1. AuAgSn2 [Pmma]: LAK electronic density of states near the Fermi level (within about 0.4 eV) 0.330 states/eV per atom
2. GST124, 2D sheet, bilayer, one layer rotated by 180°, Te directly above Sb: DFT (PBE) (remark: doubtful) electron affinity χ 3.90 eV
3. Al2PBr [Pmn2_1]: DFT (PBEsol) conduction-band effective mass 0.93 m₀
4. cubic aluminum phosphide: HSE06@PBE calculated bandgap 2.35 eV; vs measured: band gap = 2.42 eV (298 K)
5. AlGaP2 [P-4m2], 4/4 SL: revPBE mean atomic volume 21.5 Å3/atom
6. SnSSe, sheet, two layers, parallel, Se over S: rev-vdW-DF2 calculated bandgap 0.65 eV
7. VWFe4Al2 [P4/mmm], 1/1 SL: DFT (PBE) magnetization M 0.09 μB/atom
8. TiReS2TeSe [P3m1], 1/1 SL: rev-vdW-DF2 calculated density 6.640 g/cm3, avg. NN distance rNN 2.492 angstrom, lattice parameter a 3.411 angstrom, lattice parameter c 12.53 angstrom, mean nearest-neighbour (NN) distance of tellurium for a coordination number of 3 2.790 angstrom, mean nearest-neighbour (NN) distance of selenium for a coordination number of 3 2.536 angstrom